When orthorhombic ZnTe2O5 (Pbcn) is calculated with MACE-MPA-0 (machine-learned potential) (remark: without LO-TO splitting), the top optical phonon is 751 cm⁻¹.

We ran r²SCAN on TiTaAl6 (C2/m) and found that its energy of formation is -0.41 eV per atom.

When PrLiOS (P4/nmm) is calculated with GGA-PBEsol, the net moment is 0.50 μB per atom.

We ran MACE-MPA-0 (machine-learned potential) on tetragonal Mn3Cu3HgAl5 (P4mm) and found that its elastic constant C44 is 69.70 GPa.

We ran GGA-PBE on tetragonal Ca3Hf3Al2C2 (P-4m2) (+0.5% axial strain in the [110] direction) and found that its volume is 20.6 Å³ per atom.

When an atomically thin sheet of Ge2NI is calculated with HSE06@PBE, the electron affinity is 4.09 eV.

When orthorhombic Ga3As2Sb (Imm2) (-0.75% equibiaxial strain in (001)) is calculated with GGA-PBEsol, the lattice constant a is 4.082 Å, the lattice constant b is 12.23 Å, the lattice constant c is 5.845 Å, the density is 5.470 g/cm³, the mean distance to the nearest neighbour is 2.474 Å and the shortest distance from Ga to its first shell of neighbours is 2.450 Å.

When tetragonal InZrCN (P4/mmm) is calculated with SevenNet-0 (machine-learned potential), the energy of formation is -0.25 eV per atom.

When tetragonal LuInAl2As4 (P4/mmm) is calculated with r²SCAN, the energy of formation is -0.49 eV per atom.

When rhombohedral KLiTa2O6 (R3) is calculated with GGA-PBE, the mean electron mass is 0.71 electron masses.

When orthorhombic AgCu3Ni2Sn2 (Amm2) (-1.5% equibiaxial strain in (010)) is calculated with GGA-PBE, the longest distance from Sn to its first shell of neighbours is 2.916 Å and the strain normal to the (010) plane is 2.137 %.

We ran DFT-LDA on orthorhombic LiNi3Cu3Sn (Amm2) (remark: doubtful: it includes the strain energy of another functional's geometry) and found that its energy of formation is -0.06 eV per atom.

We ran GGA-PBE on cubic pyrochlore yttrium pyrogermanate (+2.4% axial strain in the [111] direction) and found that its hole mass (harmonic mean over directions) is 1.700 m_e, its energy relative to the unstrained cell is 4.846 meV/atom and its uniaxial stress, positive in tension is 5.776 GPa.

When trigonal Zn2SSe (P3m1) (-4.5% equibiaxial strain in (0001)) is calculated with PET-OMat-S (machine-learned potential), the volume is 20.5 Å³ per atom.

When B6N5P (P-6m2) is calculated with PBE+D3(BJ), the volume is 10.2 Å³ per atom.

When orthorhombic Cs2S3 (dicesium trisulfide) (Cmc21) (+1.8% shear, axes [010] and [001]) is calculated with r2SCAN+rVV10, the mean electron mass is 0.65 electron masses.

When tetragonal BaYAu2O5 (P4/mmm) is calculated with MACE-MPA-0 (machine-learned potential) (remark: without LO-TO splitting), the top optical phonon is 551 cm⁻¹.

When cubic calcium zirconium oxide (Pm-3m) is calculated with DFT-LDA, the mean electron mass is 0.50 electron masses.

When hexagonal LaFeNi4 (P-6m2) (+1.2% equibiaxial strain in (11-20)) is calculated with GGA-PBEsol, the lattice constant a is 4.987 Å, the lattice constant c is 3.962 Å, the density is 8.460 g/cm³, the mean distance to the nearest neighbour is 2.508 Å, the shortest distance from Fe to its first shell of neighbours is 2.437 Å and the longest distance from Fe to its first shell of neighbours is 2.461 Å.

When orthorhombic GeTi3O8 (Pmmm) is calculated with r²SCAN, the mean electron mass is 0.68 electron masses.

When an atomically thin sheet of BiSbSe3 is calculated with DFT-LDA (remark: doubtful), the ionization potential is 5.72 eV.

We ran GGA-PBEsol on trigonal Co3Ni4Ge4 (P3m1) (+1% equibiaxial strain in (11-20)) and found that its volume is 12.0 Å³ per atom.

When monoclinic PtPdCo2Si4 (Pm) is calculated with GGA-PBE, the shortest distance from Pt to its first shell of neighbours is 2.436 Å and the longest distance from Pt to its first shell of neighbours is 2.936 Å.

When tetragonal Bi2MnFeO6 (P4/mmm) (at 16 GPa) is calculated with GGA-PBE, the lattice constant a is 3.758 Å, the lattice constant c is 7.573 Å, the density is 9.700 g/cm³, the mean distance to the nearest neighbour is 2.032 Å, the shortest distance from Mn to its first shell of neighbours is 1.879 Å and the longest distance from Mn to its first shell of neighbours is 1.879 Å.